Computed values

Formula; Space group; System; Functional; Workfunction [eV]
Heusler YCu2In; Fm-3m, #225; (110) surface, 4.6 Å thin film; PBEsol; 3.4